Simulation summary

C_O + F near the interface of amorphous HfO2 on amorphous In2O3 (6.4 Å into the amorphous In2O3 from interface 1) was studied in HISS (remark: one site in one model; includes a wider rearrangement of the stack; an unsure charge correction; its depth differs with its charge; not checked against measurements), where its binding energy of F relative to a free F atom (positive if bound), charge state +5 before and after binding equals 6.63 eV.
A Si atom (bonded to 3 Cl and Si) of intact adsorbed Si2Cl6 on bare monoclinic ZrO2(-111) (coverage 0.75 per nm²) was studied in r²SCAN ΔSCF on r²SCAN+rVV10 geometries (remark: its lab check passed, but had no case like this; at best metastable, as a reacted form is lower), where its Si 2p3/2 BE (vs. E_vac of the adsorbate-free surface, one-point calibration to experiment) equals 107.50 eV.